formula	case	functional	remark	result
a-InGaZnO (In:Ga:Zn = 5:1:6)	In atom (bonded to 5 O; 2.49 Å from the defect) at an O vacancy holding two H (charge +2; as one H on metal and a hydroxyl; the missing O was bonded to 3 In; nearest metals In at 2.0 Å, In at 2.3 Å, In at 2.6 Å, In at 2.9 Å and In at 3.3 Å)	HSE06 on r2SCAN geometries	such values missed their lab check, which had only other elements; a learned potential made the glass	¹¹⁵In NQCC (C_Q) 220 MHz
the aqueous cleavage of the Si-H bond of Si(OSiH3)3-H (a cluster model of silicon's native oxide) by water (helped by F⁻)	3 further explicit waters, etchant at 1 mol/L, associative path	PBE0-D3(BJ)/SMD//B3LYP-D4	this method missed its lab check	ΔG_RC relative to isolated reactants (T = 25 °C) 41.1 kJ mol⁻¹; Gibbs free energy of the first transition state (Si-O bond formation and H transfer) relative to the separated reactants at 25 °C 68.4 kJ mol⁻¹; ΔG(separated reactants → intermediate adduct) at 25 °C 61.4 kJ mol⁻¹; ΔG‡ of TS2 (Si–H scission with H transfer, 25 °C) measured from the separated reactants 88.7 kJ mol⁻¹; Gibbs energy ΔG of the post-reactive complex relative to the reactants at infinite separation (25 °C) -57.9 kJ mol⁻¹
4H-carborundum	W at an interstitial site, in the lowest form on its migration path	r2SCAN	a rival form or path lies close; not checked against measurements	lowest principal elastic dipole moment at charge 0 (positive sign: defect expands the lattice) 7.4 eV; intermediate principal elastic dipole component, charge 0 (sign convention: positive = expansive) 29.3 eV; largest eigenvalue of the defect force-dipole tensor at charge 0 (positive when the defect expands the lattice) 29.3 eV
near-interfacial O_i defect in a SiO2/Si3N4 stack	5.5 Å into the amorphous SiO2 from interface 1, bonded to 2 Si at charge 0, bonded to 2 Si at charge -2	HSE06	one site in one model; a metastable level; not converged with the cell's size; its depth differs with its charge; this method missed its lab check; includes rebonding	vertical charge transition level above the VBM of amorphous Si3N4 (charge -1 → -2) 4.37 eV; lattice relaxation energy following the vertical -1 → -2 transition 2.79 eV; mass-weighted displacement ΔQ between charge states -1 and -2 20.8 amu^½ Å
monoclinic hafnium(IV) oxide	Be at the Hf position, net spin 1 μB at charge -1 and 0 μB at charge -2	HSE06	it has rearranged away from the named sites; one charge is never the lowest (negative U)	mass-weighted displacement ΔQ between charge states -1 and -2 3.20 amu^½ Å; max. atomic displacement, -1/-2 0.18 Å
initially pristine α-Al2O3(0001) after substitution of 2 F for each of 10.2 O atoms per nm²	reaction O(surface) + 2 HF(g) → 2 F(surface) + H2O(g), 1.37 nm² cell	rev-vdW-DF2//r2SCAN+rVV10	not checked against measurements; a rebuilt layer, which a real surface needn't reach	mean energy of reaction for building up this coverage from zero -1.91 eV; mean ΔE_rxn from 7.3 nm⁻² up to this coverage -1.32 eV
a-AlF3	reaction AlH* + 2 F* → Al vacancy + AlHF2(g) at a top Al atom (originally bonded to 5 F), 1.39 nm² cell	r2SCAN+rVV10	not checked against measurements; one site of one small amorphous model	energy to desorb the etch product 4.20 eV
Mo substituting for one Pt atom at a depth of 2.3 Å in Pt(111)	-	rev-vdW-DF2	-	height h of Mo above the top atoms of the bare surface -2.23 Å; distance of Mo from the ideal lattice position 0.07 Å; distance from the molybdenum atom to its nearest platinum neighbor 2.72 Å; Bader effective charge of Mo 1.26 e; maximum host-atom displacement Δr_max 0.06 Å